Calculated properties

With SG4, we obtain for ordered HgS0.25Te0.25Se0.5 (#8) a shear modulus (Hill average) of 12.70 GPa, a Young's modulus (Hill average) of 34.85 GPa, a highest zone-centre vibration of the computed cell of 243.0 cm⁻¹, a Poisson's ratio (Hill average) of 0.372, a longitudinal speed of sound in a polycrystal of 2.805 km/s and a transverse speed of sound in a polycrystal of 1.267 km/s.
Calculations on MgCd2InPd6Si2 (#160) with PET-OMat-S (machine-learned potential) yield a shear modulus (Hill average) of 43.32 GPa, a Young's modulus (Hill average) of 116.2 GPa, an elastic constant C11 of 180.9 GPa, an elastic constant C12 of 90.10 GPa, an elastic constant C13 of 84.74 GPa and an elastic constant C33 of 224.9 GPa.
With PET-MAD-S 1.6+D3(BJ) (machine-learned potential), we obtain for ordered Cs0.5Rb0.5Li2As (#25) a shear modulus (Hill average) of 14.14 GPa, a Young's modulus (Hill average) of 34.43 GPa, a Poisson's ratio (Hill average) of 0.218, a longitudinal speed of sound in a polycrystal of 3.466 km/s, a transverse speed of sound in a polycrystal of 2.082 km/s and an elastic Debye temperature of 233.9 K.
Calculations on AlBiSe (P21/m) with rVV10 yield a shear modulus (Hill average) of 10.79 GPa, a Young's modulus (Hill average) of 27.49 GPa and a Poisson's ratio (Hill average) of 0.274.
With PET-OMat-S (machine-learned potential), we obtain for BaAgGa (#129) a shear modulus (Hill average) of 8.06 GPa, a Young's modulus (Hill average) of 21.60 GPa, an elastic constant C11 of 48.72 GPa, an elastic constant C12 of 13.08 GPa, an elastic constant C13 of 20.11 GPa and an elastic constant C33 of 20.33 GPa.
With PET-MAD-S 1.6 (machine-learned potential), we obtain for WP4 (#15) a shear modulus (Hill average) of 100.7 GPa, a Young's modulus (Hill average) of 243.6 GPa, a Poisson's ratio (Hill average) of 0.209, a longitudinal speed of sound in a polycrystal of 6.611 km/s, a transverse speed of sound in a polycrystal of 4.008 km/s and an elastic Debye temperature of 520.1 K.
With PET-OMAD-S (machine-learned potential), we obtain for K3AlP2 (#72) a shear modulus (Hill average) of 12.43 GPa, a Young's modulus (Hill average) of 31.23 GPa, a Poisson's ratio (Hill average) of 0.256, a longitudinal speed of sound in a polycrystal of 4.338 km/s, a transverse speed of sound in a polycrystal of 2.484 km/s and an elastic Debye temperature of 269.5 K.
With MACE-MPA-0 (machine-learned potential), we obtain for Zn2SbTe (#38) a shear modulus (Hill average) of 14.62 GPa, a Young's modulus (Hill average) of 38.43 GPa, a Poisson's ratio (Hill average) of 0.315, a longitudinal speed of sound in a polycrystal of 2.858 km/s, a transverse speed of sound in a polycrystal of 1.486 km/s and an elastic Debye temperature of 172.0 K.